First-principles data

According to DFT-HSE06, BaPbHf₂O₆ in R3, No. 146 has a calculated minimum vertical gap between the valence and conduction bands of 5.22 eV, a ρ of 9.14 g/cc and a formation energy ΔE_cp relative to the most competing phases of 21 meV per atom.

At the DFT-HSE06 level, Al₂VO₅ in Pnnm, No. 58 shows a calculated electronic band gap of 2.82 eV.